Relaxed structures from a DFT study of interstitial O near the interface of amorphous HfO2 on amorphous In3GaZn2O8

They can include metastable forms and reference structures, such as a clean host or a free molecule. Learned potentials proposed many of the starting structures, and made any amorphous part.

A periodic cell (Ga10Hf40In30O161Zn20, charge +1, net moment 1 μB), relaxed in r2SCAN:
261
Lattice="11 0 0 0 11 0 0 0 26.6804" pbc="T T T"
O 4.344 5.755 0.34
In 1.717 9.259 0.272
O 5.07 0.016 0.524
Ga 0.831 4.093 0.742
O 3.469 8.271 0.736
O 10.5 5.401 0.919
In 9.625 1.842 0.959
Zn 5.069 1.884 1.084
O 0.396 7.796 1.14
O 7.001 5.303 1.431
Zn 6.902 7.391 1.42
O 7.407 9.665 1.486
O 8.847 7.348 1.604
In 9.605 9.393 1.802
O 0.575 2.622 1.914
O 0.69 10.224 1.91
In 1.874 0.962 1.987
O 1.937 5.061 1.981
In 4.865 9.512 1.968
In 3.651 6.517 2.121
Zn 7.21 0.428 2.281
In 8.877 5.262 2.345
O 3.565 2.166 2.409
Ga 0.725 6.46 2.412
O 9.221 0.41 2.483
O 6.408 2.276 2.535
Zn 5.918 4.123 2.455
O 9.13 3.196 2.772
O 5.386 7.613 2.762
O 3.126 10.417 2.934
Zn 3.02 3.806 3.275
O 2.107 7.34 3.311
O 4.594 5.024 3.472
O 5.786 10.711 3.554
O 10.505 5.912 3.672
In 1.532 9.255 3.699
Zn 4.252 0.874 3.811
O 10.261 9.088 3.903
Zn 7.737 2.437 3.987
In 10.988 3.394 3.977
O 0.68 1.277 4.249
O 7.887 5.617 4.248
In 9.934 0.132 4.505
In 5.776 6.584 4.653
In 9.236 7.371 4.669
O 1.858 3.926 4.782
O 7.287 8.099 4.883
O 8.004 0.698 4.971
In 6.652 9.95 5.329
O 3.489 1.336 5.471
O 9.788 3.665 5.638
O 7.049 3.094 5.708
O 3.842 6.909 5.672
O 1.852 9.314 5.761
Ga 8.083 4.651 5.868
In 1.538 1.142 6.199
In 2.622 5.254 6.186
O 4.757 9.697 6.342
O 6.315 5.519 6.36
O 10.661 0.025 6.503
Ga 3.356 8.467 6.51
O 9.892 7.895 6.571
Ga 4.253 0.404 6.869
Zn 5.487 3.587 6.868
Zn 0.299 9.153 6.946
In 7.625 1.428 6.995
O 7.483 10.345 7.226
O 5.554 1.554 7.405
O 1.005 5.53 7.419
O 3.812 4.226 7.5
O 8.803 5.269 7.496
In 10.598 3.965 7.641
O 2.748 0.284 7.905
O 0.861 2.235 7.896
Ga 9.165 7.004 7.965
O 9.109 2.332 8.086
Zn 6.33 6.079 8.153
O 2.847 8.089 8.254
In 10.338 0.58 8.533
O 6.314 4.103 8.795
O 7.555 7.528 8.785
O 0.46 9.743 8.841
Zn 1.469 6.713 8.903
In 7.053 9.62 9.096
Zn 2.151 1.915 9.317
O 10.442 6.993 9.31
Zn 5.403 1.254 9.401
In 2.613 9.781 9.499
O 7.277 1.281 9.636
In 4.306 4.432 9.557
In 8.028 3.423 9.711
O 5.063 10.303 9.661
O 10.096 4.246 9.805
O 5.261 6.45 9.795
O 9.03 10.011 9.795
O 3.993 2.396 9.867
O 2.632 5.661 10.18
Ga 10.513 8.771 10.251
O 10.442 1.16 10.505
O 2.293 0.415 10.736
O 1.376 8.068 10.671
Ga 9.828 5.857 10.833
In 6.981 7.007 10.995
O 1.675 2.959 11.099
O 8.009 5.237 11.148
In 3.75 7.2 11.059
In 8.483 0.656 11.172
O 6.773 9.076 11.318
O 9.227 7.594 11.358
In 10.644 2.989 11.538
Ga 5.201 10.107 11.624
O 8.528 2.728 11.74
O 3.583 9.143 11.65
Zn 0.73 0.322 11.825
In 3.543 1.911 11.911
O 4.077 4.086 11.985
In 2.043 4.802 12.038
O 10.759 9.629 12.129
O 5.438 0.899 12.238
O 10.866 5.134 12.288
O 5.364 6.735 12.506
In 1.425 8.412 12.717
Zn 8.012 4.2 12.91
In 8.769 8.935 12.854
O 8.103 10.905 13.041
O 2.578 6.616 13.148
O 10.835 1.493 13.16
Ga 4.968 5.069 13.227
O 2.637 0.933 13.552
O 5.257 9.879 13.708
O 1.536 3.76 13.825
O 6.329 3.992 13.767
O 10.89 7.228 13.945
O 7.614 7.664 13.954
Zn 5.766 7.996 13.993
Hf 6.323 0.517 14.254
O 8.984 4.799 14.441
Zn 3.416 10.316 14.366
Zn 9.721 0.552 14.452
Hf 0.036 4.994 14.523
O 10.068 8.062 14.585
Hf 1.248 1.916 14.705
O 2.138 8.794 14.652
O 4.327 5.33 14.97
O 5.111 1.942 15.116
Hf 3.048 6.967 15.313
O 8.098 0.506 15.389
O 10.649 3.121 15.421
Zn 8.357 6.693 15.433
O 0.393 0.09 15.468
O 4.792 7.999 15.663
Hf 5.763 3.912 15.767
O 1.527 5.723 15.855
O 5.863 10.802 16.19
O 2.432 2.341 16.28
O 10.037 5.887 16.306
O 3.074 10.711 16.282
O 7.406 2.785 16.372
O 7.019 5.389 16.386
Hf 9.089 3.948 16.543
Hf 1.314 9.73 16.701
Hf 4.302 1.201 16.896
O 7.614 7.936 16.997
O 2.372 7.827 17.177
Hf 5.787 8.945 17.175
Hf 7.774 0.918 17.323
O 4.62 3.422 17.347
O 10.761 8.294 17.383
Hf 0.622 6.395 17.646
O 0.128 4.129 17.717
O 9.452 10.698 17.686
Hf 2.011 3.347 17.941
O 9.285 2.14 18.113
O 5.937 1.292 18.339
O 8.588 4.692 18.317
Hf 7.032 6.074 18.337
Hf 9.008 8.805 18.335
O 5.281 7.419 18.413
O 4.472 9.934 18.505
O 7.195 10.023 18.505
O 1.285 10.653 18.483
O 3.364 1.906 18.709
O 2.199 5.216 18.739
O 0.914 2.116 19.142
Hf 10.487 0.57 19.228
O 5.939 4.859 19.325
Hf 5.231 3.033 19.456
Hf 10.055 3.698 19.473
O 10.68 5.934 19.528
O 8.302 7.214 19.494
Hf 3.629 8.193 19.453
O 1.53 7.763 19.771
O 10.01 9.483 19.99
Hf 5.888 10.723 20.029
Hf 2.492 0.707 20.122
O 6.84 2.494 20.493
Hf 1.53 5.811 20.648
O 4.519 1.058 20.748
O 9.804 1.946 20.668
O 3.643 6.594 20.681
O 8.745 4.528 20.794
O 2.716 9.752 20.776
O 5.06 9.046 20.901
O 0.614 0.201 21.014
O 0.495 3.998 21.035
O 4.288 3.708 21.157
Hf 9.286 6.389 21.153
Hf 0.696 9.094 21.209
O 7.318 10.676 21.374
O 2.283 1.939 21.746
O 0.098 7.008 21.898
Hf 7.478 3.512 22.01
Hf 0.288 2.151 22.092
O 8.013 7.648 22.098
Hf 4.395 5.511 22.248
O 6.41 5.231 22.392
O 2.252 5.656 22.545
Hf 3.894 9.155 22.626
Hf 4.147 2.165 22.668
Hf 8.198 9.558 22.671
O 1.958 8.582 22.844
O 10.212 9.421 22.803
O 4.2 0.049 23.132
O 8.858 5.418 23.116
O 6.19 2.373 23.257
O 8.915 2.628 23.26
O 4.804 7.393 23.289
O 4.029 4.062 23.641
O 0.592 0.687 23.729
O 0.444 3.264 23.813
Hf 7.254 6.62 23.82
Hf 1.342 6.88 23.841
O 7.269 8.682 24.273
O 8.616 10.946 24.258
Hf 9.735 4.215 24.536
O 3.212 1.847 24.572
Hf 7.527 1.72 24.685
Hf 10.502 10.26 24.704
O 6.132 0.212 24.934
O 10.925 5.919 24.922
O 3.737 9.215 24.872
O 5.748 5.803 25.003
O 2.8 6.315 25.06
Hf 4.125 0.135 25.279
Hf 1.174 1.905 25.274
O 0.576 8.513 25.251
O 8.047 3.532 25.474
O 8.38 6.31 25.524
Hf 3.864 4.324 25.613
Hf 4.48 7.392 25.607
Hf 7.275 9.91 26.09
O 10.844 0.579 26.21
O 10.598 3.135 26.198
O 9.282 9.168 26.231
O 2.17 3.518 26.29
Zn 6.77 4.706 26.302
O 5.302 3.158 26.36
Hf 10.021 7.124 26.367
O 2.381 0.32 26.519
O 6.039 8.302 26.564
O 7.926 0.985 26.65

A periodic cell (Ga10Hf40In30O161Zn20, charge +1, net moment 1 μB), relaxed in r2SCAN:
261
Lattice="11 0 0 0 11 0 0 0 26.6804" pbc="T T T"
O 4.364 5.721 0.342
In 1.732 9.241 0.285
O 5.082 10.979 0.516
Ga 0.841 4.064 0.745
O 3.48 8.242 0.738
O 10.515 5.376 0.914
In 9.626 1.816 0.952
Zn 5.075 1.849 1.078
O 0.411 7.766 1.131
O 7.002 5.274 1.429
Zn 6.91 7.369 1.438
O 7.437 9.64 1.49
O 8.859 7.322 1.589
In 9.632 9.372 1.804
O 0.576 2.598 1.91
O 0.717 10.186 1.93
In 1.87 0.937 2.029
O 1.944 5.022 1.999
In 4.865 9.485 1.972
In 3.665 6.48 2.119
Zn 7.234 0.392 2.303
In 8.883 5.247 2.334
O 3.569 2.145 2.405
Ga 0.741 6.437 2.41
O 9.249 0.391 2.483
O 6.412 2.244 2.522
Zn 5.926 4.096 2.471
O 9.136 3.182 2.753
O 5.391 7.587 2.773
O 3.14 10.391 2.961
Zn 3.028 3.771 3.312
O 2.126 7.308 3.31
O 4.596 4.997 3.486
O 5.801 10.679 3.553
O 10.519 5.885 3.67
Zn 4.284 0.862 3.803
In 1.57 9.217 3.753
O 10.289 9.07 3.901
Zn 7.759 2.41 3.96
In 10.983 3.398 3.965
O 0.705 1.278 4.236
O 7.895 5.618 4.225
In 9.973 0.115 4.519
In 5.777 6.567 4.669
In 9.252 7.359 4.674
O 1.858 3.867 4.83
O 8.029 0.671 4.943
O 7.293 8.076 4.899
In 6.656 9.929 5.339
O 3.525 1.372 5.445
O 9.79 3.649 5.635
O 7.056 3.081 5.657
O 3.867 6.888 5.738
Ga 8.085 4.641 5.836
O 1.883 9.186 5.817
In 1.56 1.322 6.196
In 2.616 5.244 6.211
O 6.316 5.476 6.353
O 4.757 9.707 6.361
O 10.722 0.085 6.516
O 9.905 7.98 6.54
Ga 3.405 8.436 6.603
Zn 5.493 3.581 6.836
Ga 4.259 0.429 6.857
In 7.639 1.433 6.949
Zn 0.325 9.208 6.97
O 7.483 10.362 7.213
O 5.574 1.57 7.396
O 8.817 5.358 7.412
O 1.004 5.563 7.434
O 3.811 4.188 7.49
In 10.55 4.016 7.66
O 2.72 0.376 7.837
O 0.853 2.331 7.919
Ga 9.137 7.103 7.917
O 9.079 2.333 8.083
Zn 6.458 6.045 8.154
O 2.97 8.1 8.415
In 10.335 0.6 8.554
O 7.546 7.585 8.735
O 6.362 4.057 8.776
O 0.531 9.763 8.87
Zn 1.403 6.7 8.962
In 7.041 9.681 9.097
O 10.405 7.037 9.261
Zn 5.422 1.334 9.394
Zn 2.111 2.07 9.365
In 4.36 4.464 9.525
In 2.646 9.96 9.452
O 4.943 10.41 9.577
O 7.285 1.184 9.714
O 9.078 10.043 9.724
In 8.017 3.336 9.763
O 10.016 4.263 9.794
O 5.34 6.411 9.762
O 3.996 2.465 9.882
O 2.68 5.644 10.164
Ga 10.521 8.798 10.255
O 10.432 1.242 10.507
In 3.726 7.388 10.637
O 2.293 0.542 10.722
O 1.317 7.92 10.741
Ga 9.77 5.93 10.759
In 6.961 7.067 11.111
O 6.593 9.101 11.143
O 1.641 3.026 11.174
O 7.982 5.274 11.186
In 8.551 0.564 11.251
O 9.152 7.68 11.298
Ga 5.117 10.172 11.543
In 10.601 3.067 11.611
O 3.5 9.198 11.566
Zn 0.75 0.393 11.826
O 8.484 2.694 11.788
In 3.561 1.959 11.921
In 2.057 4.861 12.048
O 4.052 4.075 12.104
O 10.879 5.277 12.14
O 10.81 9.697 12.052
O 5.445 0.932 12.212
O 5.103 6.827 12.437
In 1.326 8.349 12.795
Zn 8.068 4.232 12.914
O 8.066 10.677 13.039
O 10.818 1.516 13.145
In 9.082 8.782 13.076
Ga 4.931 5.174 13.239
O 2.62 1.008 13.545
O 2.162 6.47 13.455
O 7.513 7.584 13.735
O 5.176 9.921 13.659
O 6.434 4.341 13.845
O 1.245 3.923 13.947
O 10.608 7.572 13.904
Zn 5.658 8.077 13.863
Hf 6.356 0.474 14.186
O 9.382 4.458 14.349
Hf 0.063 5.651 14.289
Zn 3.359 10.385 14.314
Hf 1.211 2.05 14.647
Zn 9.805 0.67 14.66
O 2.252 8.774 14.69
O 4.216 5.301 14.981
O 5.204 1.994 15.064
O 0.509 10.917 15.326
O 8.074 0.548 15.358
Zn 7.772 6.775 15.396
Hf 3.052 6.969 15.4
O 4.845 7.985 15.64
O 10.487 2.32 15.711
Hf 5.756 3.951 15.775
O 1.294 6.03 15.969
O 9.533 5.961 16.028
O 2.472 2.392 16.212
O 5.879 10.828 16.164
O 3.177 10.739 16.27
O 7.464 2.89 16.364
Hf 9.299 3.748 16.351
O 6.718 5.567 16.474
Hf 1.4 9.79 16.639
Hf 4.33 1.268 16.834
O 7.575 8.104 16.892
Hf 5.733 9.008 17.158
Hf 7.755 0.91 17.306
O 4.629 3.454 17.36
O 9.661 6.438 17.365
O 2.594 7.825 17.359
O 10.95 8.435 17.38
O 0.102 4.161 17.557
O 9.441 10.692 17.633
Hf 1.98 3.334 17.892
Hf 0.795 6.57 17.896
O 9.197 2.117 18.221
O 8.623 4.682 18.159
Hf 9.06 8.756 18.225
O 5.919 1.309 18.299
Hf 6.98 6.112 18.402
O 1.296 10.748 18.442
O 5.34 7.443 18.459
O 4.464 9.934 18.546
O 7.203 10.049 18.51
O 3.332 1.907 18.671
O 2.204 5.15 18.793
O 0.843 2.182 19.098
Hf 10.467 0.55 19.203
Hf 10.086 3.674 19.437
O 6.012 4.81 19.38
Hf 3.623 8.165 19.417
Hf 5.207 3 19.457
O 8.318 7.236 19.497
O 10.705 5.85 19.598
O 1.485 7.67 19.728
O 10.038 9.457 19.915
Hf 5.912 10.715 20.038
Hf 2.495 0.667 20.078
O 6.803 2.415 20.5
O 4.503 1.046 20.716
O 9.814 1.934 20.682
O 8.699 4.495 20.69
Hf 1.535 5.725 20.741
O 3.624 6.59 20.709
O 2.689 9.692 20.723
O 5.077 9.053 20.92
O 0.615 0.172 20.984
O 4.261 3.699 21.149
O 0.486 3.957 21.076
Hf 9.284 6.34 21.154
Hf 0.671 9.071 21.199
O 7.327 10.656 21.404
O 2.28 1.901 21.715
O 0.105 6.967 21.912
Hf 7.498 3.457 21.98
Hf 0.289 2.1 22.099
O 8.025 7.605 22.11
Hf 4.416 5.487 22.258
O 6.425 5.182 22.389
O 2.27 5.616 22.605
Hf 3.899 9.122 22.607
Hf 4.137 2.138 22.654
Hf 8.188 9.519 22.686
O 1.955 8.558 22.821
O 10.211 9.401 22.778
O 4.189 0.021 23.114
O 8.874 5.349 23.067
O 6.191 2.341 23.238
O 8.914 2.586 23.256
O 4.808 7.362 23.29
O 4.049 4.033 23.643
O 0.603 0.646 23.729
O 0.444 3.222 23.819
Hf 7.271 6.57 23.817
Hf 1.355 6.876 23.871
O 7.267 8.631 24.288
O 8.617 10.905 24.262
Hf 9.739 4.185 24.537
O 3.208 1.816 24.557
Hf 7.523 1.688 24.672
Hf 10.506 10.23 24.703
O 6.133 0.175 24.922
O 10.935 5.891 24.915
O 3.747 9.184 24.864
O 5.76 5.777 25.002
O 2.806 6.303 25.091
Hf 4.127 0.106 25.268
Hf 1.18 1.872 25.279
O 0.588 8.49 25.251
O 8.045 3.499 25.464
O 8.412 6.244 25.495
Hf 3.868 4.299 25.614
Hf 4.499 7.37 25.608
Hf 7.28 9.885 26.099
O 10.848 0.54 26.208
O 10.6 3.105 26.197
O 9.289 9.131 26.224
O 5.301 3.119 26.347
O 2.173 3.493 26.284
Zn 6.765 4.66 26.307
Hf 10.031 7.096 26.366
O 2.392 0.295 26.52
O 7.93 0.955 26.639
O 6.046 8.277 26.585

A periodic cell (Ga10Hf40In30O161Zn20, charge +1, net moment 1 μB), relaxed in r2SCAN:
261
Lattice="11 0 0 0 11 0 0 0 26.6804" pbc="T T T"
O 4.361 5.716 0.337
In 1.734 9.239 0.287
O 5.075 10.98 0.521
Ga 0.841 4.065 0.747
O 3.484 8.24 0.737
O 10.513 5.375 0.912
In 9.623 1.819 0.954
Zn 5.062 1.851 1.08
O 0.411 7.764 1.132
O 6.998 5.277 1.427
Zn 6.909 7.373 1.434
O 7.432 9.634 1.483
O 8.859 7.321 1.585
In 9.629 9.372 1.803
O 0.571 2.602 1.912
O 0.715 10.185 1.93
In 1.862 0.939 2.042
O 1.942 5.022 2.003
In 4.861 9.487 1.977
In 3.664 6.478 2.116
Zn 7.226 0.394 2.281
In 8.88 5.248 2.331
O 3.562 2.147 2.408
Ga 0.74 6.437 2.412
O 9.241 0.39 2.481
O 6.409 2.246 2.516
Zn 5.924 4.098 2.469
O 9.129 3.183 2.752
O 5.39 7.587 2.768
O 3.137 10.392 2.965
Zn 3.026 3.771 3.32
O 2.126 7.308 3.309
O 4.593 4.998 3.484
O 5.803 10.684 3.548
O 10.516 5.883 3.669
Zn 4.285 0.862 3.805
In 1.565 9.217 3.751
O 10.285 9.073 3.899
Zn 7.75 2.407 3.959
In 10.977 3.406 3.964
O 0.707 1.281 4.225
O 7.89 5.624 4.221
In 9.969 0.122 4.513
In 5.775 6.572 4.667
In 9.246 7.362 4.67
O 1.853 3.865 4.838
O 7.288 8.084 4.897
O 8.027 0.677 4.95
In 6.658 9.938 5.34
O 3.525 1.387 5.442
O 9.783 3.65 5.633
O 7.045 3.087 5.652
O 3.864 6.894 5.728
Ga 8.078 4.645 5.831
O 1.881 9.191 5.812
In 1.557 1.345 6.189
In 2.613 5.251 6.213
O 4.752 9.722 6.348
O 6.311 5.481 6.351
O 10.719 0.105 6.504
O 9.899 7.994 6.531
Ga 3.408 8.445 6.591
Zn 5.487 3.592 6.839
Ga 4.254 0.441 6.855
In 7.629 1.449 6.955
Zn 0.316 9.226 6.951
O 7.462 10.38 7.223
O 5.564 1.583 7.405
O 8.816 5.373 7.398
O 0.999 5.572 7.431
O 3.806 4.198 7.495
In 10.539 4.027 7.66
O 2.713 0.388 7.832
O 0.849 2.345 7.917
Ga 9.133 7.116 7.908
O 9.067 2.352 8.085
Zn 6.456 6.053 8.155
O 2.987 8.109 8.402
In 10.323 0.623 8.541
O 7.54 7.595 8.717
O 6.36 4.075 8.78
O 0.512 9.786 8.845
Zn 1.4 6.702 8.959
In 7.028 9.672 9.1
O 10.4 7.052 9.253
Zn 5.412 1.333 9.402
Zn 2.113 2.073 9.36
In 2.622 9.959 9.437
In 4.358 4.467 9.532
O 4.924 10.412 9.587
O 7.273 1.238 9.738
O 9.058 10.073 9.711
In 8.006 3.36 9.789
O 10.002 4.285 9.791
O 5.346 6.415 9.77
O 3.99 2.47 9.889
O 2.676 5.642 10.17
Ga 10.511 8.822 10.226
O 10.427 1.27 10.493
In 3.729 7.395 10.611
O 2.3 0.539 10.72
O 1.351 7.954 10.67
Ga 9.756 5.95 10.758
In 6.954 7.074 11.146
O 6.569 9.106 11.142
In 8.551 0.594 11.248
O 1.64 3.03 11.177
O 7.982 5.284 11.226
O 9.129 7.705 11.264
In 10.604 3.079 11.609
O 3.489 9.182 11.598
Ga 5.098 10.179 11.551
Zn 0.748 0.423 11.815
O 8.5 2.723 11.824
In 3.557 1.961 11.932
O 10.829 9.721 11.98
O 4.044 4.073 12.112
In 2.054 4.863 12.063
O 10.847 5.275 12.147
O 5.436 0.932 12.218
O 5.11 6.82 12.446
In 1.43 8.413 12.719
Zn 8.113 4.252 12.976
In 9.108 8.822 13.034
O 8.066 10.7 13.028
O 10.807 1.506 13.15
Ga 4.942 5.163 13.239
O 2.2 6.49 13.425
O 2.602 1.027 13.561
O 7.512 7.647 13.699
O 10.702 7.627 13.694
O 5.15 9.931 13.671
O 6.431 4.293 13.829
O 1.194 3.938 13.946
Zn 5.642 8.091 13.855
Hf 6.353 0.46 14.195
Hf 0.038 5.733 14.267
Zn 3.336 10.412 14.353
O 9.334 4.578 14.511
Zn 9.798 0.638 14.674
Hf 1.179 2.077 14.653
O 2.267 8.776 14.68
O 4.248 5.297 14.988
O 5.202 1.979 15.066
O 0.479 10.867 15.349
O 8.066 0.47 15.381
Zn 7.762 6.815 15.355
Hf 3.061 6.966 15.372
O 4.865 7.971 15.648
O 10.447 2.296 15.706
O 9.723 6.814 15.687
Hf 5.775 3.924 15.766
O 1.333 6.003 15.931
O 2.452 2.383 16.223
O 5.849 10.807 16.17
O 3.128 10.734 16.31
O 7.469 2.842 16.368
Hf 9.305 3.739 16.413
O 6.836 5.519 16.412
Hf 1.368 9.753 16.672
Hf 4.324 1.248 16.838
O 9.888 5.929 16.767
O 7.568 8.02 16.994
Hf 5.739 8.985 17.175
Hf 7.76 0.913 17.315
O 4.627 3.438 17.349
O 2.549 7.826 17.338
O 10.868 8.354 17.476
O 0.129 4.048 17.612
O 9.459 10.704 17.655
Hf 2.012 3.31 17.92
Hf 0.78 6.543 17.854
O 8.618 4.668 18.182
O 5.92 1.298 18.305
O 9.204 2.105 18.254
Hf 9.028 8.815 18.299
Hf 7.005 6.104 18.356
O 5.314 7.411 18.45
O 4.471 9.914 18.549
O 7.202 10.053 18.517
O 1.278 10.701 18.474
O 3.352 1.879 18.677
O 2.21 5.156 18.782
Hf 10.471 0.553 19.238
O 0.889 2.136 19.158
O 6.017 4.803 19.334
Hf 3.618 8.154 19.42
Hf 5.223 2.999 19.453
Hf 10.093 3.661 19.46
O 10.696 5.842 19.549
O 8.355 7.195 19.46
O 1.488 7.67 19.735
O 9.995 9.483 19.981
Hf 5.901 10.712 20.048
Hf 2.49 0.665 20.093
O 6.81 2.417 20.506
O 4.504 1.039 20.73
O 9.818 1.932 20.714
O 8.694 4.489 20.689
Hf 1.537 5.733 20.722
O 3.627 6.581 20.705
O 2.696 9.688 20.736
O 5.077 9.041 20.922
O 0.621 0.162 21.016
O 4.272 3.695 21.143
O 0.482 3.969 21.079
Hf 9.291 6.329 21.143
Hf 0.681 9.063 21.209
O 7.326 10.65 21.402
O 2.288 1.905 21.73
O 0.105 6.959 21.895
Hf 7.503 3.455 21.991
Hf 0.303 2.102 22.115
O 8.03 7.598 22.085
Hf 4.414 5.482 22.255
O 6.424 5.179 22.384
O 2.268 5.613 22.592
Hf 3.901 9.12 22.611
Hf 4.145 2.134 22.659
Hf 8.206 9.511 22.672
O 1.956 8.55 22.825
O 10.225 9.383 22.798
O 4.191 0.018 23.12
O 8.873 5.34 23.063
O 6.195 2.34 23.245
O 8.915 2.584 23.271
O 4.809 7.357 23.289
O 4.047 4.03 23.639
O 0.606 0.647 23.74
O 0.448 3.224 23.828
Hf 7.273 6.566 23.809
Hf 1.357 6.864 23.867
O 7.283 8.625 24.27
O 8.62 10.9 24.258
Hf 9.737 4.183 24.544
O 3.216 1.817 24.566
Hf 7.525 1.683 24.679
Hf 10.508 10.226 24.71
O 6.135 0.168 24.925
O 10.937 5.887 24.914
O 3.747 9.179 24.865
O 5.765 5.772 24.997
O 2.808 6.292 25.082
Hf 4.127 0.101 25.273
Hf 1.183 1.867 25.291
O 0.592 8.484 25.255
O 8.048 3.492 25.479
O 8.417 6.239 25.487
Hf 3.868 4.29 25.611
Hf 4.499 7.364 25.605
Hf 7.285 9.875 26.089
O 10.845 0.539 26.216
O 10.601 3.102 26.2
O 9.292 9.128 26.224
O 5.304 3.116 26.346
O 2.175 3.49 26.291
Zn 6.764 4.659 26.307
Hf 10.034 7.094 26.364
O 2.389 0.293 26.521
O 7.93 0.946 26.643
O 6.053 8.268 26.566
